1. amorphous SiO2 with 4.1 OH per 100 Å² of surface, Mo(CO)6 adsorbed on a full inhibitor layer of 2,2,6,6-tetramethyl-3,5-heptanedione (enol) (bound by Hthd + OH* → C11H19O2* + H2O; 1.4 per nm²), 1.45 nm² cell: transition-state theory on ωB97M-V//r²SCAN+rVV10 (remark: not checked against measurements; one patch of a glass that a learned potential made; the reference layer relaxed to a lower form; the slab has a lower form; with estimated vibrations) Arrhenius activation energy of molecular desorption at 250 °C 0.53 eV, decadic logarithm of the molecular desorption rate constant in s⁻¹ at 150 °C 10.0, decadic logarithm of the molecular desorption rate constant in s⁻¹ at 250 °C 11.3, decadic logarithm of the molecular desorption rate constant in s⁻¹ at 350 °C 12.1
2. gas-phase reaction between BBr3 and SiH2 yielding the insertion product BBr2SiH2Br: ωB97X-D3(BJ) q_Hirshfeld(B) in the product 0.02 e, q_Hirshfeld(Si) in the product 0.23 e
3. reaction HCl* + O* → OH* + Cl* on Ni/Si-terminated NiSi(010) (axes b < a < c): RPBE//rev-vdW-DF2 (remark: not checked against measurements) energy change of the surface reaction, each species adsorbed on its own -1.06 eV
4. zinc blende InAs (F-43m), tantalum substitutional on indium (TaIn), charge +2, no free-carrier scattering, 1e20 defects/cm³: r²SCAN + T-matrix and Boltzmann transport (remark: this method missed its lab check on dopants that give free carriers; the change in the bonds probably reaches beyond the atoms calculated; the host's gap nearly or wholly closes in this functional) lattice thermal conductivity at room temperature with defect scattering from the mass difference only 19.1 W m⁻¹ K⁻¹
5. polar o-phase (Pca21) Hf0.5Zr0.5O2 (001) film with 6 layers of metal ions and vacuum on both sides, polar axis c, Hf and Zr in alternate planes, 1×2 cell, with 1 × (F⁻ added on the positive face and O replaced by F on the negative face) per 53 Å² cell: r²SCAN+rVV10 (remark: not checked against measurements; the k-mesh can miss a band edge) ionization energy (IE) of the surface toward which the polarization points 7.67 eV, ionisation potential at the negatively polarised face 7.76 eV, depth of the conduction band minimum below the vacuum level of the positive polar face 4.14 eV, χ (P⁻ surface) 4.23 eV, computed band gap (counting any surface states) 3.53 eV
6. reaction chain-C6* → 2 CCC* on Al/Co-terminated CoAl(110), chain-C6: a chain of bare carbon atoms: r²SCAN+rVV10//rev-vdW-DF2 (remark: the same calculation in rev-vdW-DF2 missed its lab check; the energy of spin polarization is rev-vdW-DF2's; the slab's lower magnetic state isn't used) Ea from the adsorbed reactant 1.57 eV
7. As in place of one Si atom in the top plane of the Mo/Si-terminated tetragonal MoSi2(110) surface: RPBE on rescaled rev-vdW-DF2 geometries (remark: the same calculation in rev-vdW-DF2 missed its lab check on pure metals) ΔE_sub (As from AsH3(g) − 3/2 H2(g), Si to Si(s)) -0.25 eV, segregation energy relative to the equivalent site 4.5 Å below the surface (negative if this site is favored) -0.76 eV
8. a-InGaZnO4 (low density, 5.53 g/cc), O atom (of a hydroxyl; neighbours Ga at 1.95 Å (which has 4 O), Ga at 2.17 Å (5 O), Zn at 2.20 Å (5 O); H at 0.976 Å; 0.98 Å from the defect) at interstitial H (charge +1; as a hydroxyl; nearest metals Ga at 2.4 Å, Ga at 2.6 Å, Zn at 2.6 Å, Zn at 2.9 Å and Ga at 3.0 Å): r²SCAN with a full core hole (remark: such values missed their lab check; a learned potential made the glass) E_onset(with defect) − E_onset(without defect) for the same atom's O K-edge absorption 1.53 eV, O K-edge XAS centroid shift vs. the same atom in the defect-free structure 0.58 eV
9. alpha-ZrSb2, r2SCAN structure, axes c < a < b: r²SCAN + spin-orbit coupling resistivity–mean free path product for transport along a, constant-λ approximation 141 ×10⁻¹⁶ Ω m², ρλ along the b axis at constant λ 59.3 ×10⁻¹⁶ Ω m², resistivity–mean free path product for transport along c, constant-λ approximation 87.2 ×10⁻¹⁶ Ω m², ρλ (constant λ, from direction-averaged σ) 84.7 ×10⁻¹⁶ Ω m²
10. non-crystalline In–Ga–Zn oxide with [In]:[Ga]:[Zn] = 4:2:3, O atom (bonded to 1 In, 1 Ga and 2 Zn; to 1 In, 1 Ga and 1 Zn without the defect; 2.86 Å from the defect) at interstitial H (charge -1; as H on metal; nearest metals Zn at 1.7 Å, In at 2.0 Å, Ga at 2.5 Å, Zn at 3.0 Å and In at 3.1 Å): LAK on r²SCAN geometries (remark: such values missed their lab check; a learned potential made the glass; usually not the lowest form at this charge; includes a lasting rearrangement of the glass) electric quadrupole coupling constant C_Q of the O-17 nucleus -1.93 MHz
11. (122) twin boundary of monoclinic HfO2: GGA-PBEsol (remark: from thin grains and few k-points, so it can be tenths of an eV off) highest occupied level relative to the bulk valence band maximum 0.05 eV, lowest unoccupied level minus the bulk CBM 0.11 eV
12. bare TiN (100) substrate, surface Ti atom (bonded to 5 N, and to N of the adsorbate; 0.2 Å above the adsorbate-free surface's top heavy atom) beside intact adsorbed NH2, coverage 0.86 per nm²: RPBE ΔSCF on r²SCAN+rVV10 geometries (remark: its lab check passed, but had no case like this) XPS chemical shift of Ti 2p3/2 from the substrate component 0.55 eV
13. ZrO2 with the monoclinic P21/c structure and dual cation substitution by Y (3.12%) and V (3.12%), stress-free, one quasi-random Zr30YVO64 cell: r²SCAN+rVV10 mean BEC of Y 3.99 e, mean BEC of Zr 5.32 e, mean BEC of V 5.62 e, mean BEC of O -2.64 e
14. clean ruthenium (0001) surface, reaction Ti(NMe2)4 → Ti(NMe2)3* + NMe2* (Ti(NMe2)4 = tetrakis(dimethylamido)titanium) at a full inhibitor layer of butanethiol (bound by BuSH → C4H9S* + ½ H2; 5.7 per nm²), 1.57 nm² cell, gas at 10 Pa: transition-state theory on rev-vdW-DF2//r²SCAN+rVV10 (remark: not checked against measurements; a surface atom is drawn up, over an unknown barrier; from a constrained structure, not a true saddle; the final products' energy is unknown; the top may be a constrained point on the way into the layer; with estimated vibrations) lg(r_net / s⁻¹) per site, competing pathways excluded, T = 150 °C -89.6, lg(r_net / s⁻¹) per site, competing pathways excluded, T = 250 °C -73.8, lg(r_net / s⁻¹) per site, competing pathways excluded, T = 350 °C -63.0
15. amorphous-phase HfSiO4, reaction Si-O + H2 → Si-H + H-O of one molecule with one Si-O bond, at one 1.59 Å bond picked for a low transition state, with the attacked Si bonded to 4 O, and the leaving O to 1 Si and 1 Hf at an angle of 103° to the bond: r²SCAN on r²SCAN+rVV10 geometries (remark: barely checked against measurements; a learned potential made the glass; probably about 0.2 eV too low, to judge by coupled cluster on molecules; the search is unsure in glasses with a metal; the attacked bond doesn't fully break) TS energy (relative to the isolated molecule and bare glass) 1.69 eV, energy barrier relative to the most stable pre-reaction complex at the bond 1.57 eV
16. clean (001) surface of C54-TiSi2, reaction Ru(EtCp)(NC4H4) → C11H12NRu* + H* (by C-H scission; Ru(EtCp)(NC4H4) = (ethylcyclopentadienyl)(pyrrolyl)ruthenium), 1.57 nm² cell: rev-vdW-DF2//r²SCAN+rVV10 (remark: not checked against measurements; its electronic state is in doubt; other bonds change too; the slab has a lower form) adsorbed-product state energy with respect to the isolated reactants -3.62 eV